First-principles data

[DFT (r2SCAN)] tetragonal NdS2 (space group P4/nmm): hyperbolic spectral bandwidth Δ(ħω) = 1.82 eV, mean imaginary dielectric constant ε₂ due to interband transitions at wavelengths of 800 to 2500 nm = 0.93
[r²SCAN + spin-orbit coupling] tetragonal Rb2(N3)I (space group P4/mbm): hole-band spin splitting = 0.00 meV, k-linear spin-splitting coefficient of the valence band = 0.00 eV Å, energy separation of the spin-split conduction bands = 0.00 meV, SOC-induced spin-splitting parameter α (conduction band) = 0.00 eV Å
[DFT (r2SCAN)] monoclinic Sr3UO6 (space group P2_1/c): electric field gradient Vzz at U = 15.2 ×10²¹ V/m², electric field gradient asymmetry η at the uranium nucleus = 0.60
[DFT (r2SCAN)] rhombohedral RhIr(BO3)2 (space group R-3): effective hole mass parallel to the ab plane = 3.5 m₀, hole mass parallel to the c-axis = 4.3 m₀
[DFT (r2SCAN)] Pd2AgAu (space group R3m): bulk resistivity times mean free path along the axis where the product is largest = 18.2 ×10⁻¹⁶ Ω m²
[DFT (r2SCAN)] MnPd8Sn2 (space group Immm): max. atomic-sphere spin moment ms = 4.23 μB
[DFT (r2SCAN)] orthorhombic La2Ag3In (space group Fmmm): 5s-projected electron count per In site in the occupied bands = 1.3, DOS-weighted average of E − EF over occupied In 5s states = -5.64 eV, 5p-projected electron count per In site in the occupied bands = 2.3, DOS-weighted average of E − EF over occupied In 5p states = -1.77 eV
[DFT (r2SCAN)] trigonal ScZr2Co3 (space group P-3m1): plasma frequency ωp = 3.92 eV, r.m.s. Fermi speed = 4.77 ×10⁵ m/s, ρ·λ = 15.9 ×10⁻¹⁶ Ω m², minimum plasma frequency = 3.80 eV, Drude plasma energy (maximum over directions) = 3.97 eV, figure of merit ρλ along the optimal transport axis = 15.4 ×10⁻¹⁶ Ω m²
[DFT (r2SCAN)] orthorhombic CaCuO2 (space group Cmcm): electron effective mass = 2.50 m₀
[hybrid DFT (HSE06)] monoclinic Sn2S3 (space group P2_1/m): calculated band gap = 0.9 eV; vs observed: Sn2S3 (Pnma): band gap = 1.1 eV (single crystal, 300 K, indirect, XPS and IPES)
[DFT (r2SCAN)] Li2Cr2O7·2H2O (space group Cc): shortest O–H bond length = 0.97 Å, shortest Cr–O bond length = 1.59 Å, shortest Li–O bond length = 1.85 Å
[r²SCAN+U] triclinic Ca3Y9Al18CrSiO48 (space group P1): magnetization = 0.013 T
[hybrid DFT (HSE06)] cubic SrCaMnWO6 (space group F-43m): calculated direct band gap = 2.58 eV, calculated band gap with SOC = 2.53 eV
[DFT (r2SCAN)] tetragonal V2Co9Pd (space group P4/mmm): formation energy = 0.0 eV/atom
[DFT (r2SCAN)] monoclinic Ba3Zn2In2 (space group C2/m): elastic stiffness C46 = 1.7 GPa
[DFT (r2SCAN)] rhombohedral BaPdGaSn (space group R3m): formation energy = -0.7 eV/atom
[r²SCAN+U+rVV10] monoclinic Mn5SnO12 (space group C2/m): elastic stiffness C44 = 14.6 GPa, elastic stiffness C55 = 14.7 GPa, elastic stiffness C66 = 144 GPa, elastic stiffness C15 = 6.1 GPa, elastic stiffness C25 = -6.1 GPa, elastic stiffness C35 = 0.0 GPa
[DFT (r2SCAN)] orthorhombic Nb3O8 (space group Pmma): average Bader charge of Nb = 2.93 e, average Bader charge of O = -1.10 e
[r²SCAN+rVV10] orthorhombic Cs3Cu2Br5 (space group Pnma): DOS effective mass md* of the conduction band = 0.36 m₀, Nc at 300 K = 5.4e+18 cm^-3, energy separation between the two lowest conduction bands = 0.78 eV, effective mass (holes) = 45 m₀, density of states effective mass of holes = 17 m₀, 300 K effective density of valence-band states NV = 1.8e+21 cm^-3
[hybrid DFT (HSE06)] monoclinic Ca2MnAlO6 (space group P2_1/c): largest absolute integrated magnetization in any Mn atomic sphere = 2.48 μB, largest absolute integrated magnetization in any O atomic sphere = 0.20 μB
[DFT (r2SCAN)] orthorhombic ordered Ba1.5Ca0.5Ge (space group Ibam): elastic stiffness C44 = 8.8 GPa, elastic stiffness C55 = 19.8 GPa, elastic stiffness C66 = 15.1 GPa
[DFT (r2SCAN)] orthorhombic La2Rh2H5 (space group Imma): Im ε_inter at ħω = 3 eV = 7.4, Im ε_inter at ħω = 5 eV = 6.0
[DFT (r2SCAN)] Na2CeYS4 (space group P2/m): electron effective mass = 0.88 m₀
[r²SCAN+rVV10] orthorhombic Sr2Au2Sb (space group Immm): compression modulus = 55 GPa